Calculated properties

Formula & Symmetry & Case & Functional & G-modulus [GPa] & E [GPa] \\
\hline
Mo2CuTe2I & P-6m2 & - & r²SCAN & 13 & 33 \\
B20 CoSi & P213 & no spin & r²SCAN & 133 & 337 \\
IrU & I213 & - & r²SCAN & 64 & 176 \\
UAcLaO6 & P3m1 & - & r²SCAN & 56 & 151 \\
Ru2Cr2C & P-3m1 & without spin polarization & r²SCAN & 164 & 417 \\
Ru3TcNb4 & Im-3m & - & GGA-PBE & 39 & 111 \\
AuRbSe2 & P2/m & - & r²SCAN+rVV10 & 10 & 25 \\
WTaB3 & Cmcm & - & GGA-PBE & 204 & 504 \\